Computed values

cadmium dichloride (CdCl2) in R-3m, +2.4% [11-20] uniaxial strain
functional: PBE+D3(BJ)
strain energy per atom: 1.594 meV atom⁻¹
stress along the uniaxial loading direction (positive for tension): 0.955 GPa

tetragonal PbTiO3 in P4mm, +0.8% biaxial strain in the (001) plane
functional: SevenNet-0 (machine-learned potential)
remark: doubtful: it relaxed to a cell whose proportions differ from the given one's by over 8%
strain energy per atom: 0.801 meV atom⁻¹
mean in-plane stress σ_∥ (positive = tensile): 1.096 GPa